TiTaNb<sub>2</sub> (space group Pmmm, orthorhombic) by DFT-PBEsol → density of states within about 0.2 eV of the Fermi level 1.623 states/eV per atom, mean Fermi velocity 4.101 10⁵ m/s